First-principles data

When Pt substituting for Ir in La3IrO7 in Cmcm (1 in 4) is calculated with vdW-DF-cx (remark: doubtful: it includes the strain energy of another functional's geometry), the substitution energy is 0.59 eV.

We ran HSE06 hybrid DFT on an Al atom occupying a Ga lattice site (site 5 of 8) in monoclinic ordered GaP0.25As0.625Sb0.125 in Pm, No. 6 (1 in every 16 substituted) (remark: doubtful: it includes the strain energy of another functional's geometry) and found that its substitution energy is -0.31 eV.

When a Fe atom occupying a Ni lattice site (12-fold site) in monoclinic B2Ca3Ni7 in C2/m, No. 12 (1 in every 21 substituted) is calculated with MACE-MPA-0 (machine-learned potential), the substitution energy is 0.76 eV.

We ran GGA-PBEsol on Al substituting for Ni in HfCoNiSi3 in R3m (1 in 4) and found that its substitution energy is 0.90 eV.

When a Br atom occupying an As lattice site in chalcopyrite As2GeZn (1 in every 16 substituted) is calculated with GGA-PBEsol, the substitution energy is 0.64 eV.

We ran GGA-PBEsol on a Zn atom occupying a Ta lattice site in trigonal B2Ta in P-3m1, No. 164 (1 in every 18 substituted) and found that its substitution energy is 2.87 eV.

We ran GGA-PBEsol on a Ga atom occupying a Si lattice site in tetragonal C2HfSi in P-4m2, No. 115 (1 in every 8 substituted) and found that its substitution energy is 0.98 eV.

When Cd substituting for Ga (site 1 of 5) in ZnIn4Ga5 in P1 (1 in 15) is calculated with DFT-LDA (remark: doubtful: it includes the strain energy of another functional's geometry), the substitution energy is 0.16 eV.

We ran HSE06 hybrid DFT on a Te atom occupying a P lattice site in tetragonal P2Rh5Y2 in P4/mmm, No. 123 (1 in every 8 substituted) and found that its substitution energy is 2.07 eV.

We ran r2SCAN meta-GGA on a Cd atom occupying a Mg lattice site in rhombohedral BaMgPdZn in R3m, No. 160 (1 in every 8 substituted) and found that its substitution energy is -0.04 eV.

We ran r2SCAN meta-GGA on an As atom occupying a Si lattice site in rhombohedral Al3Co3Si in R-3m, No. 166 (1 in every 4 substituted) (remark: doubtful) and found that its substitution energy is 0.91 eV.

We ran OFR2 on a Ge atom occupying an In lattice site (next to 2 N) in orthorhombic AsIn4N3 in Pmm2, No. 25 (1 in every 16 substituted) (remark: doubtful: it includes the strain energy of another functional's geometry) and found that its substitution energy is 0.44 eV.

When a W atom occupying a Ge lattice site in tetragonal Ge2Hf3 in P4/mbm, No. 127 (1 in every 12 substituted) is calculated with HSE06 hybrid DFT, the substitution energy is 3.48 eV.

When a Cd atom occupying a Sb lattice site in tetragonal As2SbSn4 in I-42m, No. 121 (1 in every 5 substituted) is calculated with HSE06 hybrid DFT, the substitution energy is -0.41 eV.

We ran optB86b-vdW on I substituting for Te in a sheet of GeTiTe3 (1 in 24) (remark: doubtful: it includes the strain energy of another functional's geometry) and found that its substitution energy is -0.83 eV.

When a Hf atom occupying a Zr lattice site (site 1 of 2) in monoclinic ordered Zr0.8Ti0.2C in C2/m, No. 12 (1 in every 12 substituted) is calculated with GGA-PBEsol, the substitution energy is -0.15 eV.